Computed values

* diffusion of the interstitial F along the (112)[1-10] symmetric tilt grain boundary in C11b WSi2: r2SCAN meta-GGA (remark: not checked against measurements) migration barrier Em, [1-10] direction 1.54 eV, migration barrier Em, [11-1] direction 1.60 eV, lowest activation energy for migration along the boundary minus that in the bulk 1.22 eV, migration barrier in the easiest direction minus the bulk's, plus the segregation energy -2.02 eV